{"compound": "Si0.5Ge0.5(100)-2×1 with one H saturating the dangling bond of each dimer atom", "system": "etch step (*Ge)2(*SiH)Ge• + CCl4(g) → (*Ge)2(*SiH)GeCl + CCl3(g) (the dangling bond taking Cl from CCl4), lateral cell size: 1.22 nm²", "method": "HSE06-D3(BJ)//r2SCAN+rVV10", "remark": "its k-points omit Γ, so the gap may be too wide; one random arrangement of the alloy", "slab LUMO energy vs. vacuum after reaction, with any gas-phase product removed [eV]": -3.55}
{"compound": "zircon-type O4SiZr", "system": "F_O–H_i complex, charge -1, spin 1/2, about C1 symmetry, nucleus: O with 1 Si at 1.65 Å and 2 Zr at 2.17 to 2.25 Å, 4.49 Å from the atom with the most spin", "method": "HSE06", "remark": "the sign means little, as η is near 1", "quadrupolar coupling constant χ of oxygen-17 [MHz]": 3.20, "η_Q": 0.99}